Computed values

## Sr4Ti2TaNbO12 (space group I4/mmm)
MACE-MPA-0 (machine-learned potential) results
remark: doubtful: the cell and its end members may not have kept one structure
energy of mixing from Sr2TiNbO6 and Sr2TiTaO6 in the P4/mmm structure: -2.086 meV/atom